{"compound": "AgSe2Br6", "space_group": "#2", "method": "r²SCAN+rVV10 shifted to the HSE06 gap", "refractive index at 589 nm in a direction 51° from the b axis": 0.30, "principal index of refraction at λ = 589 nm with vibration direction 27° from c": 2.21, "refractive index at 589 nm in a direction 40° from the b axis": 2.81}
{"compound": "PtCeBa2O6", "space_group": "#225", "method": "DFT-r2SCAN", "average Bader charge of Ba [e]": 1.59, "average Bader charge of Ce [e]": 2.27, "average Bader charge of Pt [e]": 1.63, "average Bader charge of O [e]": -1.18}
{"compound": "Ca2GeTe3", "space_group": "#71", "method": "DFT-HSE06", "computed electronic band gap [eV]": 1.59}
{"compound": "AuCoLa2C", "space_group": "#123", "method": "DFT-r2SCAN", "ρ × λ (worst axis) [×10⁻¹⁶ Ω m²]": 26.6}
{"compound": "BiMg2", "space_group": "#139", "method": "DFT-r2SCAN", "shear modulus μ [GPa]": 14.5, "Young's modulus E [GPa]": 39.2, "Poisson's coefficient ν": 0.35, "crystal density [g/cm³]": 5.69, "bulk modulus B [GPa]": 42.8, "universal anisotropy index (5G_V/GR + KV/KR − 6)": 1.5}
{"compound": "La8Cu2Au", "space_group": "C2/m", "method": "DFT-r2SCAN", "ρ × λ (worst axis) [×10⁻¹⁶ Ω m²]": 38.9}
{"compound": "RhPdSn2", "space_group": "Pmc21", "method": "DFT-r2SCAN", "Im ε_inter at ħω = 3 eV": 15, "Im ε_inter at ħω = 5 eV": 9.1}
{"compound": "Y8CP3S3", "space_group": "#166", "method": "DFT-r2SCAN", "second-order elastic constant C11 [GPa]": 158, "second-order elastic constant C12 [GPa]": 42.9, "second-order elastic constant C13 [GPa]": 56.3, "second-order elastic constant C33 [GPa]": 153, "second-order elastic constant C44 [GPa]": 72.0, "second-order elastic constant C14 [GPa]": -16.7}